Simulation summary

the loss of one F atom from adsorbed HfH(NH2)F to the Hf/N-terminated HfN(100) surface, leaving HfH(NH2)* and F* was studied in rev-vdW-DF2, where its Hf-F distance in the transition state (breaking bond) equals 3.53 Å, its magnitude of the transition state's imaginary frequency (rigid slab) equals 84 cm-1, its net Bader charge on the adsorbate in the transition state equals -0.99 e and its zero-point correction to the forward barrier equals -0.02 eV.